{"formula": "Cu2W3", "sg": "I4/mmm", "xc": "GGA-PBEsol", "average volume per atom [Å³/atom]": 14.1}